Crystal; Space group; Case; Functional; Double donor level (2+/+) above Ev [eV]; Double donor level (2+/+) below Ec [eV]; Donor level (+/0) above Ev [eV]; Donor level (+/0) below Ec [eV]; Acceptor level (0/-) above Ev [eV]; Acceptor level (0/-) below Ec [eV]
germanium disulfide; I-42d, no. 122; sulfur-on-germanium antisite (SGe); r2SCAN with HSE06 band edges; 0.53; 3.17; 1.08; 2.62; 2.16; 1.54
In3AlP4; P-43m; P on Al's site; DD-RSH-CAM; 1.23; 0.85; 1.35; 0.72; 2.04; 0.03